DFT results

When neutral antisite iron on the palladium sublattice in Co1 Fe4 Ni2 Pd1 (space group No. 38) (32-atom supercell) is calculated with vdW-DF, the mean density of states in a window of roughly ±0.4 eV centred on E_F is 1.020 states/eV per atom, the near-E_F spin polarization is -53.82 %, the total magnetic moment per cell is 56.46 μ_B and the max. atomic spin moment m_s is 2.700 μ_B.